* clean Si(001)-2×1, strained by −3.0% in its plane, with its top layer of Sb, reaction 2 Sb (top layer) → Sb2(g) + a dimer vacancy (desorption of a group V dimer) at the two atoms of one dimer (bare Sb and bare Sb), 2.22 nm² cell: transition-state theory on HSE06-D3(BJ)//r2SCAN+rVV10 (remark: not checked against measurements; for the first to leave a perfect terrace; the products lie above the transition state) log10 of the rate constant of crossing the barrier in s⁻¹ (400 °C) -10.6, log10 of the rate constant of crossing the barrier in s⁻¹ (600 °C) -4.7, log10 of the rate constant of crossing the barrier in s⁻¹ (800 °C) -1.0, log10 of the rate constant of crossing the barrier in s⁻¹ (1000 °C) 1.5
* bare Rh(111), F atom (bonded to Ti, and to Rh of the surface; one of 3 alike) of intact adsorbed TiF4, coverage 1.01 per nm²: PBEsol ΔSCF on r2SCAN+rVV10 geometries (remark: not checked against measurements) core-level F 1s binding-energy shift (relative to F bonded to Ti in gaseous TiF4, after adding the adsorbate-free surface's work function) -4.04 eV
* a-InGaZnO4 (cooling rate 270 K/ps), O atom (neighbours In at 2.05 Å (which has 5 O), In at 2.08 Å (5 O), Zn at 2.14 Å (5 O)), quenched sample no. 4, free of defects, convolved with a 1 eV broadening function, energies calibrated on the observed peak of ZnO: LAK with a full core hole on r2SCAN geometries (remark: such values missed their lab check; a learned potential made the glass) onset of the O K-edge absorption (where the cross-section reaches 0.25 Mb) 530.57 eV, centroid of the O K-edge absorption (over 528 to 548 eV) 537.95 eV, peak energy of the O K-edge absorption (1st of 3 peaks) 532.8 eV, peak energy of the O K-edge absorption (2nd of 3 peaks) 536.1 eV, peak energy of the O K-edge absorption (3rd of 3 peaks) 538.1 eV
* wurtzite ZnO [P6_3mc, no. 186], manganese interstitial: r2SCAN with HSE06 band edges (remark: a lower state may be missing; an unsure finite-size correction; such peaks were too low in GaN) emission peak if radiative (electron capture at charge +3) 0.84 eV
* butanal adsorbed on amorphous SiO2 with 4.1 Si-CH3 per nm², non-dissociative adsorption, θ = 0.69 nm⁻²: ωB97M-V//r2SCAN+rVV10 (remark: not checked against measurements; one small patch, and a learned potential made the glass; at best metastable, as a reacted form is lower in r2SCAN+rVV10) adsorption energy (negative if bound) -0.60 eV
* AlMe adsorbed on bare Cu(111), coverage 1.14 per nm², intact: r2SCAN+rVV10 deformation energy of the surface 0.02 eV, deformation energy of the adsorbate 0.02 eV, interaction energy of the deformed adsorbate and surface -3.36 eV, nonlocal dispersion term of the adsorption energy -0.23 eV, zero-point energy change on adsorption 0.08 eV, highest harmonic wavenumber of the adsorbate 3100 cm-1
* wet-etch step in which aqueous HF2⁻ breaks the Al-O bond of the Al2O3 cluster model Al(OH)F(H2O)-OAl(OH)2(H2O), 3 added explicit waters, c(etchant) = 1 mol/L, via initial addition of the new group to the metal: ωB97M-V/SMD//B3LYP-D4 (remark: this method missed its lab check; the metal has fewer neighbors than in many solids, so may react far more easily than its film; the metal may hold too few waters; ωB97M-V's barriers on metals are below measured ones; forms with a further bridge, which can be much lower, were left out) Gibbs energy barrier at 25 °C (largest rise from the reactants or any minimum reached first) 40.6 kJ/mol, log10 of the Eyring rate per bond in s⁻¹ (25 °C, 1 mol/L of etchant) 5.7
* bare Ru(0001), reaction HfCp(NMe2)3 → C11H22HfN3* + H* (by C-H scission; HfCp(NMe2)3 = (cyclopentadienyl)tris(dimethylamido)hafnium) at a full inhibitor layer of hexafluoroacetylacetone (enol) (bound by Hhfac → C5HO2F6* + ½ H2; 2.5 per nm²), less one molecule per cell,, 1.57 nm² cell, gas at 10 Pa: transition-state theory on r2SCAN+rVV10 (remark: not checked against measurements; with estimated vibrations) Arrhenius activation energy of the reaction from the adsorbed state (250 °C) 0.97 eV, log10 of the prefactor of the reaction from the adsorbed state in s⁻¹ (250 °C) 13.1, log10 of the rate constant of the reaction from the adsorbed state in s⁻¹ (250 °C) 3.7, log10 of the reaction probability per collision (250 °C) 0.0
* diamond cubic Si [Fd-3m], Pd on Si's site next to interstitial H, charge -1, C1 but nearly Cs symmetry, atom: the defect's H, with 1 Pd as neighbours: r²SCAN (remark: the structure may be metastable in r2SCAN; the ground state's spin is unsure) single-atom (Einstein) wavenumber (stiffest axis, with all other atoms held) 1837 cm-1, single-atom (Einstein) wavenumber (middle axis, with all other atoms held) 379 cm-1, single-atom (Einstein) wavenumber (softest axis, with all other atoms held) 262 cm-1
* monoclinic HfO2, strontium–silicon defect pair (Sr(Hf)–Si(Hf)), charge -2, C1 symmetry, local vibrational mode: the 2nd highest of 3: HSE06 at r2SCAN's lattice (remark: its lab check passed, but had no case like this) harmonic wavenumber 895 cm-1
* gas-phase dissociative ionization e⁻ + AlH3(OMe2) → AlH2(OMe2)⁺ + H + 2 e⁻: r2SCAN-D4//ωB97X-D3(BJ) (remark: not checked against measurements) thermochemical threshold energy at 0 K 8.95 eV
* F_O in amorphous In-Ga-Zn-O (In:Ga:Zn = 1:1:2), on a threefold-coordinated O site with Ga (1.79, 1.85 Å) and Zn (1.94 Å) neighbors in the pristine host: HISS (remark: a learned potential made the glass; not checked against measurements; one site in one model) transition level below conduction band (+1/-1) -0.52 eV